Calculated properties

ωB97M-V//r²SCAN+rVV10 gives the reaction O-H* + Ta(NMe2)5 → O-Ta(NMe2)4* + HNMe2 (Ta(NMe2)5 = pentakis(dimethylamido)tantalum) at a full inhibitor layer of acetic acid (bound by AcOH + OH* → C2H3O2* + H2O; 3.4 per nm²), less one molecule per cell, on a-SiO2 with a surface OH coverage of 4.1 per nm² (1.45 nm² of surface per supercell) (remark: not checked against measurements; one patch of a glass that a learned potential made; the slab has a lower form) a reaction energy before product desorption, relative to the separated reactants of -0.76 eV and a ΔE_rxn (separated reactants → separated products) of -1.35 eV.
RPBE//rev-vdW-DF2 gives the N2_ad → 2 N_ad step on the Si-terminated (112) slab of tetragonal WSi2 (remark: not checked against measurements) a reaction energy E_rxn, non-interacting separate adsorbates of -1.14 eV.
rev-vdW-DF2 gives the surface reaction SiF3CH3(ad) → CH3(ad) + SiF3(ad) on Si-terminated MoSi2(10-11) (hexagonal phase) (remark: not checked against measurements) a reaction energy E_rxn, non-interacting separate adsorbates of -0.27 eV.
r²SCAN+rVV10 gives the reaction [C4H9O3P]H* + HfCl4 → [C4H9O3P]HfCl3* + HCl at a full inhibitor layer of butylphosphonic acid (bound by BuPO3H2 + OH* → PC4H10O3* + H2O; 5.6 per nm²), less one molecule per cell, on Cu native-oxide surrogate, Cu2O(100) with 5.6 bridging OH per square nanometer (1.43 nm² of surface per supercell) (remark: not checked against measurements; a chelated product may be lower; the reference layer relaxed to a lower form) a ΔE_rxn (separated reactants → separated products) of 0.80 eV.
r²SCAN+rVV10 predicts that the etch step *Al + *NH + HCl(g) + H2O(g) → *Al-Cl + *NH-H + H2O(g) (HCl splitting its H-Cl bond over Al and NH, with H2O as the proton's relay) on AlN(10-10) surface with one terminal Al-F bond per top-layer Al and one terminal N-H bond per top-layer N (simulation box with 0.93 nm² in-plane area) (remark: not checked against measurements; other bonds change too) has a ΔE_rxn (separated reactants → separated products, best site found) of 1.21 eV.
rev-vdW-DF2 gives the reaction Hf(N(CH3)2)2(NH)* → Hf(N(CH3)2)2N* + H* on Hf/N-terminated HfN(100) (remark: this method puts whole depositions too far uphill; the program warned about an electronic state) a reaction energy E_rxn, non-interacting separate adsorbates of -0.07 eV.
RPBE//rev-vdW-DF2 predicts that the elementary step Ti(CH3)Cl3* + H* → TiCl3* + CH4* on N/Ti-terminated TiN(100) (remark: this method puts whole depositions too far uphill) has a reaction energy E_rxn, non-interacting separate adsorbates of -0.40 eV.
RPBE//rev-vdW-DF2 gives surface decomposition of Mo(CH2CHCHCH)* to Mo* + CH2CHCHCH* over Mo(110) (remark: this method puts whole depositions too far uphill) a reaction energy E_rxn, non-interacting separate adsorbates of -0.14 eV.
optB88-vdW//rev-vdW-DF2 predicts that the reaction Ru(C2H5)Cp(CO)2* + O* → Ru(cyclo[CCHCHCHCH])(C2H5)(CO)2* + OH* on Ru(10-15) (remark: this method puts whole depositions too far uphill) has a reaction energy E_rxn, non-interacting separate adsorbates of -0.95 eV.
RPBE//rev-vdW-DF2 gives the reaction Al(dmap)Cl* → Al(dmap)* + Cl* on Al-terminated θ-CuAl2(001) (dmap: 1-dimethylamino-2-propoxide) (remark: this method puts whole depositions too far uphill) a reaction energy E_rxn, non-interacting separate adsorbates of 0.33 eV.
r²SCAN+rVV10//rev-vdW-DF2 predicts that Al–acac cleavage in Al(CH3CH(CH2)CH3)2(acac)* yielding Al(CH3CH(CH2)CH3)2* + acac* on the Al/Sc-terminated Al3Sc(111) slab (acac: acetylacetonate) (remark: this method puts whole depositions too far uphill) has a reaction energy E_rxn, non-interacting separate adsorbates of -0.18 eV.
rev-vdW-DF2 gives Al(CH3)Cl(ads) → Al(CH3)(ads) + Cl(ads) on the W(110) surface (remark: this method puts whole depositions too far uphill; a bond is so stretched that an adsorbate may be little more than its pieces) a reaction energy E_rxn, non-interacting separate adsorbates of -0.35 eV.
r²SCAN+rVV10//rev-vdW-DF2 gives the surface reaction Ta(CH3)2_ads + H_ads → Ta(CH3)_ads + CH4_ads on Al-terminated Al3Ta(110) (remark: this method puts whole depositions too far uphill) a reaction energy E_rxn, non-interacting separate adsorbates of 0.06 eV.
RPBE//rev-vdW-DF2 gives the reaction Al(C2H5)(EtCp)* → Al(EtCp)* + C2H5* on Al/Co-terminated CoAl(110) (remark: this method puts whole depositions too far uphill; the program warned about an electronic state) a reaction energy E_rxn, non-interacting separate adsorbates of -0.30 eV.
optB88-vdW//rev-vdW-DF2 gives CHC(a) → C2(a) + H(a) on the (110) face of CsCl-prototype RuSi terminated by both Ru and Si (remark: not checked against measurements) a reaction energy E_rxn, non-interacting separate adsorbates of 0.74 eV.
r²SCAN+rVV10 predicts that the reaction Ge2H6(g) → GeH3* + GeH3* (dissociative adsorption; GeH3 goes to the Si atom and GeH3 to the Ge atom) at the two atoms of one dimer (bare Si and bare Ge) on otherwise hydrogen-covered silicon (001)-(2×1) surface (slab model with a 2.36 nm² lateral cell) (remark: not checked against measurements; other bonds change too; the product isn't quite the equation's) has an energy of the product relative to the separated reactants of -1.09 eV.